{"formula": "crystalline GaAlAs2 (P-4m2) with 6.8×10²⁰ cm⁻³ of Cd impurities at 6.25% Ga-site occupancy", "case": "neutral dopants arranged periodically in an ordered alloy, fixed undoped r2SCAN cell, without spin-orbit interaction", "xc": "LAK on r²SCAN geometries", "remark": "not checked against measurements", "conduction valley offset ΔE_Γ from the band edge (undoped host) [eV]": 0.143, "doping-induced change in the conduction valley offset E_Γ − E_c [eV]": 0.043, "E_c(0.94 of Γ→M) − E_CBM in the undoped host [eV]": 0.248, "doping-induced change in the energy of the electron valley at 0.94 along the Γ→M line above the conduction band edge [eV]": 0.010}
{"formula": "a free-standing (001) film of 6 cation layers cut from monoclinic (P21/c) HfO2", "case": "2×1 cell, bare, doped with 1 N for O and 1 F for O per 53 Å² cell, dopants in the second cation layer", "xc": "r²SCAN on r²SCAN+rVV10 geometries", "remark": "the same calculation in r2SCAN+rVV10 missed its lab check", "segregation energy E_seg relative to the slab center (negative = favorable) [eV per N]": -0.031}
{"formula": "a-Ga-Zn-O (cation ratio Ga:Zn = 1:5)", "case": "Zn atom (bonded to 4 O; 3.93 Å from the defect) (the lower in coupling of 2 such) at an O vacancy holding one H (charge +1; as H on metal; the missing O was bonded to 1 Ga and 3 Zn; nearest metals Zn at 1.7 Å, Zn at 2.1 Å, Zn at 2.2 Å, Ga at 3.0 Å and Zn at 3.4 Å)", "xc": "HSE06 on r²SCAN geometries", "remark": "such values missed their lab check; a learned potential made the glass", "electric quadrupole interaction constant C_Q(⁶⁷Zn) [MHz]": -16.6}
{"formula": "the gas-phase ligand exchange Pt(acac)2 + SiH(CH3)3 → PtH(acac) + Si(CH3)3(OC(CH3)(CHC(CH3)(O)))", "case": "acac: acetylacetonate", "xc": "ωB97X-D3(BJ)", "change in entropy from reactants to products at 298 K and 1 bar [J/(mol K)]": 76.3, "zero-point energy correction to the reaction enthalpy [kJ mol⁻¹]": -8.3}
{"formula": "dimerized Ge(100) (2×1) with a monolayer of Cl, one on each dimer atom", "case": "N atom (in C8H24HfN4; bonded to 2 C and Hf, and to Ge of the surface) of reacted Hf(NMe2)4 (turned into C8H24ClHfN4 (with Cl from the slab, on Ge)), coverage = 0.78/nm2", "xc": "r²SCAN ΔSCF on r²SCAN+rVV10 geometries", "remark": "not checked against measurements; other products may be lower", "N 1s CLS vs. the N site with one Hf and 2 C as bonded neighbours in gas-phase TDMAHf [eV]": 1.39, "initial-state contribution to the N 1s core-level shift relative to N bonded to 2 C and Hf in gas-phase Hf(NMe2)4 [eV]": 3.38, "screening component of ΔE_B(N 1s) vs. N bound to 2 C and Hf in TDMAH vapor [eV]": -1.99}
{"formula": "BN", "sg": "F-43m", "case": "Ni on B's site, charge +1, spin 1, about Cs symmetry", "xc": "r²SCAN on HSE06 geometries", "net spin magnetization summed over all B sites [electrons]": 0.04, "net spin magnetization summed over all N sites [electrons]": 0.76, "net spin magnetization summed over all Ni sites [electrons]": 1.21}
{"formula": "gaseous GeCl3(OH)", "case": "name: trichloro(hydroxy)germane", "xc": "binary-encounter-Bethe (BEB) theory on G0W0 levels//ωB97X-D3(BJ)", "remark": "not checked against measurements", "electron energy E_max at peak ionization cross section [eV]": 73}
{"formula": "the reaction SiBrI3* → SiBrI2* + I* on Si-terminated HfSi(210) (axes b < c < a)", "xc": "harmonic transition-state theory on rev-vdW-DF2", "remark": "this method missed its lab check on barriers; it probably has a faster way to split; a reactant or product has no intact minimum", "log10 k_b (s⁻¹ per site, unit coverages) at 300 °C": 10.8}
{"formula": "NbAl3", "sg": "I4/mmm, no. 139", "case": "Pd_Nb", "xc": "r2SCAN meta-GGA", "Bader charge on Pd [e]": -1.77, "atomic magnetic moment of palladium [μB]": 0, "defect relaxation volume [Å³]": -1.5, "minimum Pd-Al distance [angstrom]": 2.64}
{"formula": "bimolecular oxidative-addition reaction between NiCl2(g) and CH4(g) producing NiH(CH3)Cl2(g)", "xc": "CCSD(T)//ωB97X-D3(BJ) (ωB97X-V for some structures)", "remark": "the same calculation in ωB97M-V missed its lab check on transition metals' reaction enthalpies; a large T1 diagnostic; a species has a lower, rearranged form", "ΔH_r(T = 298 K) [kJ mol⁻¹]": 110.2}
{"formula": "gaseous ScCl2(OMe2)", "case": "name: dichloro(dimethyl ether)scandium", "xc": "ωB97M-V//ωB97X-D3(BJ)", "remark": "not checked against measurements", "adiabatic electron affinity EA_ad (anion fragments into a weakly bound complex) [eV]": 0.31}
{"formula": "4H-SiC", "sg": "P63mc, no. 186", "case": "Sc_Si-V_C complex, 4H polytype, +1 charge state, C site with 4 Si neighbors at 1.88–1.90 Å and Si site with 4 C neighbors at 1.88–1.89 Å", "xc": "r2SCAN meta-GGA", "remark": "the vacancy's electrons may be shared out unevenly", "average partial charge from Bader analysis of 3 silicon atoms 2.4 Å away from the defect center [e]": 2.13, "average partial charge from Bader analysis of 3 carbon atoms 2.6 Å away from the defect center [e]": -2.60, "atoms-in-molecules (AIM) charge of one carbon atom 2.8 Å from the defect's center [e]": -2.67, "atoms-in-molecules (AIM) charge of one carbon atom 3.1 Å from the defect's center [e]": -2.69, "average partial charge from Bader analysis of 3 carbon atoms 3.2 Å away from the defect center [e]": -2.69, "average partial charge from Bader analysis of 2 silicon atoms 3.3 Å away from the defect center [e]": 2.74}
{"formula": "beta-Ga2O3", "sg": "C2/m", "case": "Al on Ga's site next to Ca on Ga's site, charge 0, spin 1/2, on the Ga site with 6 O at a mean 2.00 Å and the Ga site with 6 O at a mean 2.00 Å, about C1 symmetry, nucleus: Al with 6 O at 1.88 to 1.96 Å, part of the defect, 1.96 Å from the atom with the most spin", "xc": "HSE06 hybrid DFT", "²⁷Al nuclear quadrupole coupling constant (NQCC) [MHz]": 3.12, "quadrupolar asymmetry parameter η_Q": 0.77, "atomic spin population (Voronoi partitioning) [electrons]": -0.007, "local s-channel spin population (PAW-sphere projection) [electrons]": -0.002, "l = 1 component of the spin population in the atom's PAW sphere [electrons]": -0.004, "integrated d spin density inside the atomic PAW sphere [electrons]": -0.002}
{"formula": "SiO2(101) surface (α-cristobalite) bearing 4.9 OH/nm² as single silanols", "case": "reaction O-Cu(hfac)* + H2O → O-Cu(OH)* + Hhfac (co-reactant's ligand exchange; following O-H* + Cu(hfac)2 → O-Cu(hfac)* + Hhfac; the grafted Cu is bonded to one O of the surface), 1.63 nm² supercell", "xc": "r²SCAN+rVV10", "ΔE_ZPE of the intrinsic activation barrier (adsorbed state → TS) [eV]": -0.16, "ZPE(TS) − ZPE(separated reactants) [eV]": -0.03, "ZPE correction to the adsorption energy of the unreacted adsorbed state [eV]": 0.14, "ΔZPE of reaction (separated reactants → separated products) [eV]": 0.10}
{"formula": "C", "sg": "Fd-3m", "case": "Co on C's site, charge -2, spin 3/2, about Td symmetry", "xc": "HSE06 hybrid DFT", "net spin magnetization summed over all C sites [electrons]": 0.97, "net spin magnetization summed over all Co sites [electrons]": 2.02}
{"formula": "a-In-Zn-O (cation ratio In:Zn = 2:1)", "case": "hydroxyl's O at an O vacancy holding two H (charge +2)", "xc": "r²SCAN ΔSCF", "remark": "a learned potential made the glass; some sites include a lasting rearrangement of the glass", "1σ spread of the O 1s core-level binding-energy shift over 8 sites [eV]": 0.35}